Simulation summary

crystal; space group; system; functional; remark; result
YSi2NbO8; I-4m2; Ga substituting for Si (site 1 of 2), 25% Ga; PBEsol; -; "total spin magnetic moment of the cell 0.995 μ_B; maximum local spin moment 0.084 μ_B"
calcite-type gallium borate; -; neutral boron vacancy defect, simulation box of 40 atoms; LDA; -; "total spin magnetic moment of the cell 3 μ_B; maximum local spin moment 0.884 μ_B"
Ge3Si3N8; R3, no. 146; neutral nitrogen vacancy defect (next to 3 Ge), simulation box of 28 atoms; PBE; -; "total spin magnetic moment of the cell 0.938 μ_B; maximum local spin moment 0.114 μ_B"
powellite (calcium molybdate); -; substitutional nitrogen on the oxygen site, with 6.25% nitrogen; PBE; -; "total spin magnetic moment of the cell 1 μ_B; maximum local spin moment 0.473 μ_B"
In4Al3P5As2; Cm, no. 8; neutral arsenic vacancy defect (next to 3 Al and 1 In), simulation box of 42 atoms; PBE; doubtful; "total spin magnetic moment of the cell 0.000 μ_B; maximum local spin moment 0.000 μ_B"
strontium titanate (SrTiO3); P4/mmm, no. 123; substitutional phosphorus on the oxygen site (site 2 of 2), +1% (001) epitaxial strain, dopant fraction 1/18; BLYP; -; "total spin magnetic moment of the cell 1 μ_B; maximum local spin moment 0.337 μ_B"
SnSSe; P-3m1; As substituting for Se, 1 in 8; PBE+D3; doubtful: the moment doesn't fit the electron count, so bands are partly filled on this k-mesh; "total spin magnetic moment of the cell 0.778 μ_B; maximum local spin moment 0.143 μ_B"
Na2LiGaAs2; Cmce, no. 64; substitutional silicon on the arsenic site (site 1 of 2), 1 of 8 replaced; RPBE; doubtful: the moment doesn't fit the electron count, so bands are partly filled on this k-mesh; "total spin magnetic moment of the cell 0.725 μ_B; maximum local spin moment 0.104 μ_B"
ScInSi2O7; C2, no. 5; substitutional nitrogen on the oxygen site (site 3 of 4), with 7.14% nitrogen; PBEsol; -; "total spin magnetic moment of the cell 0.999 μ_B; maximum local spin moment 0.496 μ_B"
Y2ScAlN4; R-3m, no. 166; neutral yttrium vacancy defect, simulation box of 32 atoms; PBE; doubtful: the moment doesn't fit the electron count, so bands are partly filled on this k-mesh; "total spin magnetic moment of the cell 1.138 μ_B; maximum local spin moment 0.136 μ_B"
Rb3Cr2Cl9; P6_3/mmc, no. 194; substitutional tungsten on the chromium site, 1 of 4 replaced; r2SCAN; doubtful; total spin magnetic moment of the cell 6 μ_B
MoWSe4; P-3m1, no. 164; neutral selenium antisite on the tungsten site, simulation box of 36 atoms; vdW-DF; doubtful; "total spin magnetic moment of the cell 0.403 μ_B; maximum local spin moment 0.126 μ_B"
KLaTe2; R-3m, no. 166; neutral native potassium interstitial, simulation box of 28 atoms; PBE; doubtful; "total spin magnetic moment of the cell 0.025 μ_B; maximum local spin moment 0.002 μ_B"
SnSi3O8; C2, no. 5; substitutional gallium on the silicon site (site 2 of 2), 1 of 6 replaced; PBEsol; -; "total spin magnetic moment of the cell 1 μ_B; maximum local spin moment 0.129 μ_B"
spinel cadmium chromium selenide; Fd-3m, no. 227; neutral cadmium antisite on the chromium site, simulation box of 28 atoms; r2SCAN; -; "total spin magnetic moment of the cell 20 μ_B; maximum local spin moment 3.169 μ_B"
Mg3S2Se; P3m1, no. 156; substitutional bismuth on the sulfur site (site 2 of 2), 1 of 8 replaced; r2SCAN; -; "total spin magnetic moment of the cell 0.999 μ_B; maximum local spin moment 0.353 μ_B"